Task: estimate the HSE06 result for TiNiZnIn (F-43m, #216).
Answer: incompressibility 130 GPa

Task: estimate the PET-OMat-S (machine-learned potential) result for Ag2B (Pnnm, #58).
Answer: incompressibility 99 GPa

Task: estimate the PET-OMat-S (machine-learned potential) result for HfWPt4 (Pmmm, #47).
Answer: incompressibility 239 GPa

Task: estimate the PBEsol result for Pd2Cu2InSn (I4mm, #107).
Answer: incompressibility 128 GPa

Q: What does PBEsol give for Zn2Si2Bi3Sb (C2)?
A: The incompressibility is 48 GPa.

Q: What does r2SCAN give for LiMgBi (R-3m, #166)?
A: The incompressibility is 32 GPa.

Q: What does PBEsol give for Ca2Rh3Al (R-3m, #166)?
A: The incompressibility is 118 GPa.

Task: estimate the PET-OMAD-S (machine-learned potential) result for ordered Ba0.5Sr0.5MoO4 (Pm, #6).
Answer: incompressibility 43 GPa

Q: What does HSE06+D3(BJ) give for In2HfN2 (R-3m)?
A: The incompressibility is 65 GPa.

Q: What does rigid-ion Morse (force field) give for Ti2SnO6 (P-31m, #162)?
A: The incompressibility is 211 GPa.

Task: estimate the PET-OMAD-S (machine-learned potential) result for Be2Zn3S4Te (R3m, #160).
Answer: incompressibility 74 GPa

Task: estimate the SevenNet-l3i5 (machine-learned potential) result for Hf3NbC2N2 (P-6m2, #187).
Answer: incompressibility 238 GPa